Calculated properties

We ran r²SCAN+rVV10 on a free-standing (111) slab of polar orthorhombic (Pca21) Hf0.5Zr0.5O2 with 3 cation layers (polar axis c, Hf and Zr in alternate planes, with 4 × (O replaced by 2 F) on each face per 45 Å² cell) (remark: not checked against measurements; it may have no barrier to the lower form; only metastable; the k-mesh can miss a band edge) and found that its electron affinity (from the bulk band edge, polarization's negative face) is 5.40 eV.